Simulation summary

We ran HSE06 on the complex formed by a silicon substitutional on hafnium and a native oxygen interstitial in ferroelectric orthorhombic HfO₂ (charge -1, spin 1/2, about C1 symmetry, nucleus: Hf with 8 O at 2.08 to 2.36 Å, 2.13 Å from the atom with the most spin) (remark: this charge is never the stable one; the electron may be partly the host's own; the isotropic part lacks core polarization) and found that its A_iso(¹⁷⁷Hf) is -18.9 MHz and its ¹⁷⁷Hf dipolar HFC A_dip (A∥ = A_iso + 2A_dip) is -0.63 MHz.